First-principles data

| Crystal | System | Method | Remark | Result |
|---|---|---|---|---|
| Ag substituting for Ta in amorphous Ta4N5 | mean over sites | PBEsol on r2SCAN geometries | not checked against measurements; a learned potential made the glass; some hops differ from the host atom's; sites were chosen for an easy hop of the host's atom | binding energy to a neighboring Ta vacancy (positive = attractive) -0.37 eV |
| Mo substituting for Ta in amorphous Ta75Si25 | mean over sites | r2SCAN | not checked against measurements; a learned potential made the glass; sites were chosen for an easy hop of the host's atom | binding energy to a neighboring Ta vacancy (positive = attractive) -0.07 eV; vacancy exchange barrier with a neighboring Ta vacancy 0.83 eV; E_a(vacancy hop) − E_a(Ta self-hop), from barrier difference minus vacancy binding 0.42 eV |
| Sn substituting for Ta in amorphous Cu50Ta50 | mean over sites | RPBE on r2SCAN geometries | not checked against measurements; a learned potential made the glass; only 2 sites gave a value; sites were chosen for an easy hop of the host's atom | binding energy to a neighboring Ta vacancy (positive = attractive) 0.36 eV; vacancy exchange barrier with a neighboring Ta vacancy 0.24 eV |
| Li substituting for Ta in amorphous Ru50Ta50 | mean over sites | RPBE on r2SCAN geometries | not checked against measurements; a learned potential made the glass; only 2 sites gave a value; sites were chosen for an easy hop of the host's atom | binding energy to a neighboring Ta vacancy (positive = attractive) 0.01 eV; vacancy exchange barrier with a neighboring Ta vacancy 0.14 eV |